* Ge4 Nb3 Ni4 W1 [Pm]: SevenNet-0 (machine-learned potential) θD from elastic constants 287.9 K
* S2 Sc4 Ta1 [Cmcm]: r2SCAN θD from elastic constants 358.4 K
* Au1 Ca1 Ga1 Zn2 [Fmm2]: HSE06 θD from elastic constants 188.5 K
* Al2 As3 Ga2 P1 [Pmm2]: GFN1-xTB (tight binding) θD from elastic constants 322.4 K
* F18 Os1 Ru2 Zn3 [P3]: SevenNet-0 (machine-learned potential) θD from elastic constants 237.8 K
* Ac1 O1 P1 Zn1 [P4/nmm]: PBEsol θD from elastic constants 301.9 K
* Ba1 Ca1 O6 Zn4 [C2/m]: rigid-ion Morse (force field) θD from elastic constants 435.8 K
* Fe6 Ga1 Ge1 [P-6m2]: SevenNet-0 (machine-learned potential) θD from elastic constants 314.6 K
* In3Ga2As5 [C2]: PBEsol θD from elastic constants 267.4 K
* S1 Se3 Te1 Zn5 [R3m]: PBEsol θD from elastic constants 272.5 K
* Mn2 Nb1 Zr1 [Fm-3m]: PBEsol θD from elastic constants 394.9 K
* NbNi2Al [P4/mmm]: PBEsol θD from elastic constants 475.7 K [measured: NbNi2Al (Heusler, Fm-3m): Debye temperature = 300 K]